DFT results

Crystal, Symmetry, Theory, Volume [Å³/atom]
Ba₂InGe, P2₁/m, DFT-r2SCAN, 37.5
ScZr₂Rh₅, Pbam, DFT-r2SCAN, 16.1